Computed values

formula; case; method; remark; peak cross-section of the O K-edge absorption (1st of 3 peaks) [Mb]; peak cross-section of the O K-edge absorption (2nd of 3 peaks) [Mb]; peak cross-section of the O K-edge absorption (3rd of 3 peaks) [Mb]
low-density a-InGaZnO4 (ρ = 5.24 g/cm³); O atom (neighbours Ga at 1.87 Å (which has 4 O), Ga at 1.94 Å (5 O), Zn at 1.99 Å (4 O)), pristine, quenched model 2, 1 eV broadening, energies calibrated against the measured ZnO peak; r2SCAN with half a core hole; "not checked against measurements; a learned potential made the glass"; 0.83; 0.89; 1.13